Calculated properties

Q: What does MACE-MPA-0 (machine-learned potential) give for gallium niobate [P-4m2] (remark: doubtful: the cell is unstable against strain in DFT)?
A: The c11 is 326.8 GPa, the c12 is 240.2 GPa, the c13 is 76.80 GPa, the c33 is 222.6 GPa and the c44 is -73.27 GPa.

Task: estimate the DFT (PBE) result for lanthanum scandate [P3m1] (remark: doubtful: the cell is unstable against strain in DFT).
Answer: c11 181.8 GPa, c12 135.2 GPa, c13 63.71 GPa, c33 110.5 GPa and c44 54.20 GPa

Task: estimate the PET-OMat-S (machine-learned potential) result for ZrTaF6 [Fm-3m] (same cell size and shape as ZrVF6).
Answer: c11 255.2 GPa, c12 23.80 GPa and c44 -9.13 GPa

Q: What does SevenNet-l3i5 (machine-learned potential) give for FeAu2Ni [P4/mmm] (remark: doubtful: it relaxed to a cell whose proportions differ from the given one's by over 8%)?
A: The c11 is 151.4 GPa, the c12 is 173.9 GPa, the c13 is 159.4 GPa, the c33 is 188.9 GPa and the c44 is 66.78 GPa.